DFT results

SiC (F-43m), recoiling C atom, bonded to 4 Si, 184-atom cell at 0 K, kicked about 3° off [-1-1-1], 3° from pointing at a bonded neighbour, on a line that passes 0.1 Å from the Si atom 1.9 Å ahead; r²SCAN molecular dynamics (remark: not checked against measurements); energy stored in the relaxed damage (after a recoil of 46.9 eV) 14.46 eV; energy stored in the relaxed damage (after a recoil of 51.4 eV) 21.74 eV
MoS2, recoiling Mo atom, 2H polytype, bonded to 6 S, 150-atom cell at 0 K, at r2SCAN+rVV10's lattice, kicked about 3° off the line of one of its bonds, towards that neighbour, 3° from pointing at a bonded neighbour, 130° from the c axis, on a line that passes 0.1 Å from the S atom 2.4 Å ahead, one trajectory after a recoil of 17.2 eV; PBEsol on r²SCAN geometries (remark: not checked against measurements); energy stored in the relaxed damage 10.48 eV
HfO2 (hafnium dioxide), O primary knock-on atom (PKA), monoclinic baddeleyite, a < b < c, β = 99°, PKA coordinated by 4 Hf, 192-atom supercell at 0 K, recoil direction about 3° from [010] and 48° from the direction to a bonded neighbor, impact parameter 0.4 Å to the O atom 2.7 Å ahead, single trajectory at a PKA energy of 24.8 eV; RPBE on r²SCAN geometries (remark: not checked against measurements); energy stored in the relaxed damage 4.79 eV
cubic SiGe (F-43m), Ge primary knock-on atom (PKA), struck atom bonded to 4 Si, 22.6 eV transferred, single event, 144 atoms per cell, 0 K, initial momentum along [-0.2 -1 -0.57], 29° off the direction to a bonded atom, Si lying 2.1 Å downrange at a lateral offset of 1.2 Å; r²SCAN (remark: not checked against measurements); energy stored in the relaxed damage 7.02 eV
Al2O3 (aluminium oxide), Al primary knock-on atom (PKA), corundum phase, site bonded to 6 oxygen atoms, 190-atom box at 0 K, one simulation with 88.7 eV transferred to the atom, knock-on in the [1 -0.1 -0.9 0.02] direction, 42° from head-on with a bonded neighbor, initial line of flight missing the aluminum atom 2.8 Å ahead by 0.5 Å; RPBE on r²SCAN geometries (remark: not checked against measurements); energy stored in the relaxed damage 7.52 eV
cubic MgO (magnesia) (Fm-3m), Mg primary knock-on atom (PKA), struck atom bonded to 6 O, 81 eV transferred, single event, 184 atoms per cell, 0 K, initial momentum along [-1 -0.15 0.14], 12° off the direction to a bonded atom, O lying 2.0 Å downrange at a lateral offset of 0.4 Å; RPBE on r²SCAN geometries (remark: not checked against measurements); energy stored in the relaxed damage 9.70 eV
hexagonal AlN (aluminum nitride) (P63mc), N primary knock-on atom (PKA), hexagonal wurtzite lattice, struck atom bound to 4 aluminum atoms, cell of 192 atoms at 0 K, a single 61.6 eV recoil in the [0.19 0.81 -1 0.17] direction, 14° from heading straight for a bonded atom, initial line of flight missing the aluminum atom 1.8 Å ahead by 0.4 Å; r²SCAN (remark: not checked against measurements); energy stored in the relaxed damage 9.60 eV
Si3N4 (silicon nitride), N primary knock-on atom (PKA), β-Si3N4, PKA on a threefold axis and bonded to 3 Si, 182-atom supercell, 0 K, recoil direction ~3° from [0001], 87° from the direction to a bonded neighbor, impact parameter 0.1 Å with the N atom 2.9 Å ahead, single trajectory, PKA energy 17.2 eV; HSE06 on r²SCAN geometries (remark: not checked against measurements); energy stored in the relaxed damage 10.85 eV
cubic Ge (germanium) (Fd-3m), Ge primary knock-on atom (PKA), PKA bonded to 4 Ge, 144-atom supercell, T = 0 K, recoil about 3° off [-1-1-1] and 69° from the direction to a bonded neighbor, impact parameter 2.1 Å with the Ge atom 4.2 Å ahead, single trajectory at a PKA energy of 9.95 eV; PBEsol on r²SCAN geometries (remark: not checked against measurements); energy stored in the relaxed damage 4.45 eV